[r2SCAN+SOC] ordered Hg0.8Zn0.2Se0.4Te0.6 (Imm2) (remark: doubtful: it includes the strain energy of another functional's geometry): heat of formation = -0.32 eV atom⁻¹
[GGA-PBEsol] NbPt2S6 (C2/m) (remark: doubtful: it includes the strain energy of another functional's geometry): heat of formation = -0.58 eV atom⁻¹